DFT results

Within DFT (r2SCAN), Y2Tc2O7 (space group Fd-3m, No. 227) is found to have a spin polarisation of a current along its best direction of 0.0 %, a largest altermagnetic splitting of 0.00 eV, a mean altermagnetic splitting of 0.000 eV and a lead of the best altermagnetic order over the best other of -6.0 meV per magnetic atom.
Within DFT (r2SCAN), SrGeOsO5 (space group C2/c, No. 15) is found to have a spin polarisation of a current along its best direction of 0.0 %, a largest altermagnetic splitting of 0.00 eV, a mean altermagnetic splitting of 0.000 eV and a lead of the best altermagnetic order over the best other of -1.4 meV per magnetic atom.
CoMoO(PO4) (space group Imma, No. 74) was studied in r2SCAN+U, where its spin polarisation of a current along its best direction equals 0.0 %, its largest altermagnetic splitting equals 0.00 eV, its mean altermagnetic splitting equals 0.000 eV and its lead of the best altermagnetic order over the best other equals -1.4 meV per magnetic atom.
Within DFT (r2SCAN), CaV2O5 (space group C2/c, No. 15) is found to have a spin polarisation of a current along its best direction of 0.0 %, a largest altermagnetic splitting of 0.00 eV, a mean altermagnetic splitting of 0.000 eV and a lead of the best altermagnetic order over the best other of -184.2 meV per magnetic atom.